First-principles data

When a Ge vacancy near the SiO2/Si0.75Ge0.25(110) interface (Si0.75Ge0.25 strained to Si) (2.9 Å into the Si0.75Ge0.25 from interface 1, at a site bonded to 1 Ge + 3 Si) is calculated with r2SCAN (remark: one site in one model; shallow levels aren't counted), the stable charge with the Fermi level at the VBM of Si0.75Ge0.25 is 0.00 e and the stable charge with the Fermi level at the CBM of Si0.75Ge0.25 is -1 e.